First-principles data

FeSb2 (space group No. 58) by r2SCAN+rVV10 -> ρ 7.99 g cm⁻³, cohesive energy 3.43 eV/atom, DOS at E_F 0.384 per eV per atom; vs experiment: density 8.27 g/cm³ (seinajokite, marcasite type)
MgSnBi2(103) surface (space group No. 122) by r2SCAN+rVV10 -> surface energy σ 0.53 J/m2
ZnGa2GeN4 (space group No. 31) by the study of doping limits (r2SCAN, against HSE06's band edges) -> p-type dopability limit above the valence band edge 1.79 eV, upper limit of the Fermi level under n-type doping, measured down from the CBM 0.46 eV
RuIn2(311) surface (space group No. 70) by DFT (r2SCAN) -> surface energy σ 1.09 J/m2
K5ScO4 (space group No. 59) by DFT (r2SCAN) -> ρ 2.44 g cm⁻³, energy relative to the most stable decomposition products 14 meV per atom, cohesive energy 3.89 eV/atom
LiZr16As15 (space group Im-3m) by DFT (r2SCAN) -> net magnetization 0.00 μ_B/atom
Ca5Ge3O11 (space group P-1), (01-1) surface by r2SCAN+rVV10 -> surface energy σ 0.94 J/m2
Li2HfSe2S (space group No. 71), neutral V_Se defect by r2SCAN+rVV10 (remark: unsure) -> vacancy-induced change in total magnetic moment 0.00 Bohr magnetons
NiPd4 (space group I4/mmm) by DFT (r2SCAN) -> G 67 GPa, Young's modulus 179 GPa
TiNi6Sb (space group P4/mmm), (001) surface by the study of adsorption in HSE06+D4 (starting from r2SCAN's structures) -> ΔE_ads(OH) at the HSE06-D4 level -0.81 eV, ΔE_ads of Cl (HSE06-D4) -2.39 eV, E_ads(Cl) − E_ads(OH) (HSE06+D4) -1.57 eV
NbB3 (space group No. 15), dilute Mo dopant by DFT (r2SCAN) -> dilute heat of solution of Mo -1.12 eV, Mo solution enthalpy at saturation 0.22 eV, Mo solute misfit volume ΔV -1.7 Å^3
SrSbO2Cl (space group Cmcm) by r2SCAN+rVV10 -> ρ 4.99 g cm⁻³, energy relative to the most stable decomposition products -63 meV per atom, cohesive energy 4.71 eV/atom
Hf4MnBi2 (space group No. 140) by r2SCAN+rVV10 -> atomic volume 22.6 Å^3/atom
LiSr3Pd (space group P-1) by DFT (r2SCAN) -> G 9 GPa, Young's modulus 23 GPa
Ag2In2Te3S (space group No. 5) by HSE06+D3 -> computed band gap E_g 1.18 eV
ZnV3O8 (space group No. 45) by hybrid DFT (HSE06) -> computed band gap E_g 2.88 eV